compound  symmetry  system  theory  remark  result
wurtzite ZnO with 41.7% Cd on the cation sublattice  -  stress-free, one Zn₂₈Cd₂₀O₄₈ SQS, most favourable unconstrained ferroelectric reversal path identified in a cell of 48 f.u.  DFT (LDA)  not checked against measurements  ferroelectric switching barrier 53.5 meV per formula unit
the reaction cyclo[CCHCHCHCH]* → CHCHCHCHC* on Si-terminated PtSi(011) (axes b < a < c)  -  -  r2SCAN+rVV10//rev-vdW-DF2  the same calculation in rev-vdW-DF2 missed its lab check  activation energy from the adsorbed reactant 2.19 eV
the gas-phase reaction GeCl3(OEt) → GeHCl3 + MeCHO  -  -  r2SCAN-D4//PBE0-D3(BJ)  not checked against measurements  ΔH_298K for the reaction 102.5 kJ/mol
gas-phase reaction Rh(NH₂)₂⁻ → Rh(NH₂)⁻ + NH₂  -  -  ωB97M-V//ωB97X-D3(BJ)  not checked against measurements; a ground state's spin is unsure; spin-contaminated  dissociation energy (T = 0 K) 3.33 eV
unsupported (110) nanosheet of 5 cation layers taken from the Pbcn polymorph of TiO₂ (isostructural with α-PbO₂)  -  orientation given in the axes of a 4.5 × 5.5 × 4.9 Å cell, both faces clean  LDA on r2SCAN+rVV10 geometries  not checked against measurements; these methods wrongly put other TiO2 phases below rutile  ΔE vs. bulk rutile (P42/mnm) 231.9 meV per cation; total energy of the uncleaved crystal relative to that of bulk rutile (space group P42/mnm) -28.2 meV per cation
Al(110) surface carrying 8.9 adsorbed chlorine atoms per nm², with no termination before adsorption  -  0.90 nm^2 surface supercell  r2SCAN+rVV10  a rebuilt layer, which a real surface needn't reach  mean Bader charge before the modification, lifted surface Al bonded to 3 Cl of the added atoms -0.07 e
a free-standing (110) film of 8 cation layers cut from tetragonal (P42/nmc) Hf0.5Zr0.5O2  -  indexed on a 3.6 × 3.6 × 5.2 Å cell, Hf and Zr in alternate planes, with 2 × (O replaced by 2 F) on each face per 26 Å² cell  r2SCAN+rVV10  not checked against measurements  total energy of the corresponding bulk phase relative to the bulk m-phase (P21/c) 94.9 meV per cation
InGaZnO4  P2/m  Al on Ga's site next to Sn on Ga's site, Ga and Zn ordered in rows, charge +1, atom: Al with 5 O at 1.80 to 2.09 Å, part of the defect  DFT (r2SCAN)  -  Al Bader charge q (ground state) 2.50 e
OH_S in free-standing monolayer 1T-ZrS₂  -  -  dielectric-dependent range-separated hybrid r2SCAN  depends on the cell's size; such values missed their lab check  ε(0/1-) − E_v 2.50 eV; E_c − ε(0/1-) 0.36 eV; vacuum-referenced (0/-1) charge transition level -5.01 eV
reaction Ni(iPr-dad)2(g) + SiH3N(CH3)2(g) → NiSi(s) + CH3NCH2(g) + 10/3 CH3CCH(g) + 2 CH3CN(g) + 2 HCN(g) + 22/3 H2(g)  -  iPr-dad: 1,4-diisopropyl-1,4-diazabutadiene  optB88-vdW//rev-vdW-DF2  this method missed its lab check, putting depositions too far uphill  ΔE_elec of reaction 13.72 eV; reaction free energy at 200 °C with each gas at 1 bar 1.82 eV; reaction free energy at 300 °C with each gas at 1 bar -0.24 eV; reaction free energy at 400 °C with each gas at 1 bar -2.31 eV
an isolated pair of neutral Na and Rb atoms  -  lowest electronic state found, head-on collision, by centre-of-mass energy  scalar-relativistic MP2  not checked against measurements  internuclear separation at closest approach for E = 1000 eV 0.4728 Å; internuclear separation at closest approach for E = 3000 eV 0.3087 Å
the reaction RuO(CH2CHCH2)* → RuO* + CH2CHCH2* on Ru(0001)  -  -  rev-vdW-DF2  -  ruthenium-carbon distance in the activated complex (bond being broken) 3.55 Å; imaginary frequency of the transition state (magnitude, rigid slab) 23 cm-1; net QTAIM charge on the adsorbate in the transition state -0.83 e; ZPE difference between transition state and initial state -0.03 eV
vacant O site near the boundary between non-crystalline HfO₂ and non-crystalline InGaZn₄O₇  -  1.8 Å into the amorphous InGaZn4O7 from interface 1, total charge 0, reaction: the O vacancy + H2 → 2 H on its cations  r2SCAN+rVV10  one path at one site in one model; more than one step, with one saddle converged; not checked against measurements  energy of the transition state relative to the final state 1.12 eV
gas-phase dissociative electron attachment e⁻ + SiMe3(SMe) → SiMe3 + SMe⁻  -  -  r2SCAN-D4//ωB97X-D3(BJ)  not checked against measurements  E_th (thermochemical, 0 K) 1.95 eV
monoclinic (P21/c) ZrO2 with Ti on 6.25% of the cation sites  -  clamped to the polar phase's (001) plane at 0% biaxial strain, in its own lowest orientation, one quasi-random Zr30Ti2O64 cell  r2SCAN+rVV10  -  monoclinic angle β 98.6 deg; cell volume normalised by the number of cation sites 34.45 Å^3; half the trace of the in-plane stress tensor (tensile positive) -0.2 GPa
3C-silicon carbide  -  substitutional Y impurity at the Si site  DFT (r2SCAN)  this charge state isn't settled  r_min(Y–C), charge state q = +1 2.22 Å; off-center displacement of Y (charge state +1) 0.17 Å